First-principles data

Crystal  Symmetry  System  Functional  Result
GaZrSe  #129  -  DFT-PBEsol  N(E) within ~0.2 eV of EF 0.503 states/eV per atom; unscreened plasma energy averaged over polarisation directions 4.483 eV; Drude ħω_p (ab-plane component) 5.170 eV; c-axis Drude plasma frequency 2.612 eV; ⟨ρλ⟩ (orientational average) 15.50 10⁻¹⁶ Ω m²; basal-plane resistivity scaling figure of merit (ρ0λ) 12.44 10⁻¹⁶ Ω m²
Au4ZrMg3  #229  lattice fixed to that of Mg3ZrIr4  MS-PBEl  N(E) within ~0.2 eV of EF 0.475 states/eV per atom